Compound; Symmetry; Case; Theory; Remark; Result
ZrTiSn; -; (001) slab, roughly 8 angstroms thick, using the ordered phase's crystallographic axes; HSE12; -; computed band gap 0.00 eV
Ca2MgAu; P4/mmm, no. 123; -; SG4; doubtful: it includes the strain energy of another functional's geometry; formation energy -0.38 eV/atom
CaAuBiSe3; P21/m; (001) surface, 9.5 Å film; HSEsol; -; computed smallest direct gap 1.236 eV
NbPO5; P4/nmm; Sn substituting for Nb, 1 in 4; revTPSS; -; "net spin moment of the cell 1 μB; largest spin moment on one atom 0.551 μB"
La3RhO7; Cmcm; -; PBEsol; -; formation energy -2.64 eV/atom
cubic barium silicide; -; Ce_Ba center, sublattice concentration 1/8; HSE06; doubtful; net spin moment of the cell 2 μB
B5P2AsSb2; Imm2, no. 44; -; PBEsol; -; "hole mass (harmonic mean over directions) 0.240 m_e; shear modulus (Hill average) 115.3 GPa; Young's modulus (Hill average) 268.5 GPa; Poisson's ratio (Hill average) 0.165; Vickers hardness (empirical estimate) 17.41 GPa"
(100) Y2Pt2In3 surface; C2/m, no. 12; film 9.5 angstroms in thickness; r2SCAN; -; density of states within about 0.2 eV of the Fermi level 0.615 states/eV per atom
Sc5Ga2Si; Fmmm, no. 69; neutral Sc_Ga center, 32-atom supercell, referenced to the pure elements; r²SCAN+SOC; doubtful: it includes the strain energy of another functional's geometry; formation energy 3.19 eV
LiZrPdAl; F-43m, no. 216; -; r2SCAN; -; lattice constant a 6.339 Å
BiIn3Sb2Te9; Cm, no. 8; -; rVV10; -; formation energy -0.19 eV/atom
(010) Sc3GeTe2 surface; C2/c, no. 15; film 6.0 angstroms in thickness; HSE06; -; work function 3.61 eV
YAM (yttrium aluminum monoclinic); -; neutral V_Al center (site 2 of 2), 60-atom host supercell; CAM-B3LYP; -; "computed gap between filled and empty levels 5.431 eV; net spin moment of the cell 3 μB; largest spin moment on one atom 0.865 μB"
Ti5Co3; P4/mmm, no. 123; Ni_Co center (13-fold site), sublattice concentration 1/12; SOGGA; doubtful: the run may have ended in a false, metastable or unconverged electronic or spin state; "density of states within about 0.4 eV of the Fermi level 1.134 states/eV per atom; net spin moment of the cell 0.018 μB; largest spin moment on one atom 0.010 μB"
ordered Mg0.25Zn0.75Te; -; (11-20) slab, ~11 Å thick, outermost Te replaced by O; r2SCAN; -; computed band gap 2.27 eV
Co2TeO3Cl2; P21/m, no. 11; two-dimensional crystal, 1L; HISS; -; net magnetic moment 0.75 μB/atom